DFT results

Crystal & Symmetry & Functional & Energy offset between the first and second valence bands [eV] \\
\hline
LaYSe$_3$ & Pmmn & r2SCAN+rVV10 & 0.01 \\